First-principles data

PBEsol gives In2BP2As (space group I-4m2) a shear modulus (Hill average) of 32.56 GPa, a Young's modulus (Hill average) of 86.03 GPa, an elastic constant C11 of 121.0 GPa, an elastic constant C12 of 48.79 GPa, an elastic constant C13 of 61.99 GPa and an elastic constant C33 of 139.7 GPa. PET-OMAD-S (machine-learned potential) predicts that YHg (space group Pm-3m) has a shear modulus (Hill average) of 26.66 GPa, a Young's modulus (Hill average) of 70.63 GPa, an elastic constant C11 of 90.44 GPa, an elastic constant C12 of 55.45 GPa, an elastic constant C44 of 35.36 GPa and a highest zone-centre vibration of the computed cell of 146.8 cm⁻¹. PET-OMAD-S (machine-learned potential) gives Rb3LiI4 (space group Pm-3m) a shear modulus (Hill average) of 5.75 GPa, a Young's modulus (Hill average) of 14.87 GPa, a highest zone-centre vibration of the computed cell of 94.23 cm⁻¹, a Poisson's ratio (Hill average) of 0.294, a longitudinal speed of sound in a polycrystal of 2.337 km/s and a transverse speed of sound in a polycrystal of 1.263 km/s. PBEsol predicts that BaCd2Sb2 (space group P-3m1) has a shear modulus (Hill average) of 15.88 GPa, a Young's modulus (Hill average) of 42.25 GPa, an elastic constant C11 of 78.16 GPa, an elastic constant C12 of 26.46 GPa, an elastic constant C13 of 25.70 GPa and an elastic constant C33 of 63.08 GPa.